Calculations on the gas-phase ion-pair formation e⁻ + AsS2 → AsS⁺ + S⁻ + e⁻ with PBE0-D3(BJ)//ωB97X-D3(BJ) (remark: not checked against measurements) yield a thermochemical threshold at 0 K of 8.69 eV.
Calculations on the gas-phase dissociative electron attachment e⁻ + TMDSO → (CH3)2SiHOSiH(CH2)CH3 + H⁻ (parent molecule: 1,1,3,3-tetramethyldisiloxane) with B2GP-PLYP-D3(BJ)//ωB97X-D3(BJ) (remark: not checked against measurements) yield a thermochemical threshold at 0 K of 3.72 eV.
Calculations on the gas-phase dissociative ionization e⁻ + BeMe2 → BeMe + CH3⁺ + 2 e⁻ with PBE0-D3(BJ)//ωB97X-D3(BJ) (remark: not checked against measurements) yield a thermochemical threshold at 0 K of 13.84 eV.
With PBE0-D3(BJ)//ωB97X-D3(BJ), we obtain for the gas-phase dissociative ionization e⁻ + SiH3(OEt) → SiH2(OEt) + H⁺ + 2 e⁻ (remark: not checked against measurements) a thermochemical threshold at 0 K of 17.35 eV.
Calculations on the gas-phase dissociative ionization e⁻ + SiF2(NiPr2) → SiF(NiPr2)⁺ + F + 2 e⁻ with B2GP-PLYP-D3(BJ)//ωB97X-D3(BJ) (remark: not checked against measurements) yield a thermochemical threshold at 0 K of 12.84 eV.
Calculations on the gas-phase dissociative ionization e⁻ + CoCl2(py) → CoCl(py) + Cl⁺ + 2 e⁻ (py: pyridine) with r2SCAN-D4//ωB97X-D3(BJ) (remark: not checked against measurements) yield a thermochemical threshold at 0 K of 16.73 eV.
With CCSD(T)//ωB97X-D3(BJ), we obtain for the gas-phase dissociative ionization e⁻ + BEt2Cl → BEt2 + Cl⁺ + 2 e⁻ (remark: not checked against measurements) a thermochemical threshold at 0 K of 18.25 eV.
Calculations on the gas-phase ion-pair formation e⁻ + V(OiPr)3 → V(OiPr)2⁻ + OiPr⁺ (rearranged) + e⁻ with r2SCAN-D4//ωB97X-D3(BJ) (remark: not checked against measurements) yield a thermochemical threshold at 0 K of 9.09 eV.
With PBE0-D3(BJ)//ωB97X-D3(BJ), we obtain for electron-impact ion-pair formation from gas-phase Si₂H₅ giving SiH₃SiH⁺ and H⁻ (remark: not checked against measurements) a thermochemical threshold at 0 K of 10.66 eV.
With B2GP-PLYP-D3(BJ)//ωB97X-D3(BJ), we obtain for the gas-phase dissociative electron attachment e⁻ + Cu(OEt) → Cu⁻ + OEt (remark: not checked against measurements; a structure keeps a stray imaginary mode) a thermochemical threshold at 0 K of 1.47 eV.
Calculations on the ionizing electron–TaCl₃(OH) collision producing TaCl₃ + OH⁺ + 2e in the gas phase with r2SCAN-D4//ωB97X-D3(BJ) (remark: not checked against measurements; a ground state's spin is unsure) yield a thermochemical threshold at 0 K of 17.88 eV.
Calculations on the gas-phase dissociative electron attachment e⁻ + Mo(NtBu)2(NH2)2 → Mo(NtBu)(NH2)2 + NtBu⁻ with r2SCAN-D4//ωB97X-D3(BJ) (remark: not checked against measurements; a ground state's spin is unsure) yield a thermochemical threshold at 0 K of 4.75 eV.